MgPd₂Ag₂ (space group #12) by r2SCAN meta-GGA => states at the Fermi level per eV per atom of its element (Pd 4d) 0.24, states at the Fermi level per eV per atom of its element (Ag 4d) 0.045
Ag3TeSe2 (space group C2/m) by r2SCAN+rVV10 => states at the Fermi level per eV per atom of its element (Ag 4d) 0.11, states at the Fermi level per eV per atom of its element (Te 5s) 0.013, states at the Fermi level per eV per atom of its element (Te 5p) 0.49, states at the Fermi level per eV per atom of its element (Se 4p) 0.45
Ba3Rh2Zn (space group P21/c) by r2SCAN meta-GGA => states at the Fermi level per eV per atom of its element (Ba 5d) 0.31, states at the Fermi level per eV per atom of its element (Rh 4d) 0.24, states at the Fermi level per eV per atom of its element (Zn 3d) 0.009
BaAu6Al (space group P4/mmm) by r2SCAN meta-GGA => states at the Fermi level per eV per atom of its element (Ba 5d) 0.62, states at the Fermi level per eV per atom of its element (Au 5d) 0.088, states at the Fermi level per eV per atom of its element (Al 3p) 0.48
Ba₃Pt₄In₂ (space group #12) by r2SCAN meta-GGA => states at the Fermi level per eV per atom of its element (Ba 5d) 0.28, states at the Fermi level per eV per atom of its element (Pt 5d) 0.18, states at the Fermi level per eV per atom of its element (In 5s) 0.075, states at the Fermi level per eV per atom of its element (In 5p) 0.38
HfCoNiCu (space group #47) by r2SCAN meta-GGA => states at the Fermi level per eV per atom of its element (Hf 5d) 0.18, states at the Fermi level per eV per atom of its element (Co 3d) 0.084, states at the Fermi level per eV per atom of its element (Ni 3d) 0.071, states at the Fermi level per eV per atom of its element (Cu 3d) 0.045
UNH (space group #166) by r2SCAN meta-GGA => states at the Fermi level per eV per atom of its element (U 6d) 0.079, states at the Fermi level per eV per atom of its element (U 5f) 1.19, states at the Fermi level per eV per atom of its element (N 2p) 0.029, states at the Fermi level per eV per atom of its element (H 1s) 0.005
Sr₂CaAg₂Al₇ (space group #166) by r2SCAN meta-GGA => states at the Fermi level per eV per atom of its element (Sr 4d) 0.50, states at the Fermi level per eV per atom of its element (Ca 3d) 0.39, states at the Fermi level per eV per atom of its element (Ag 4d) 0.052, states at the Fermi level per eV per atom of its element (Al 3p) 0.38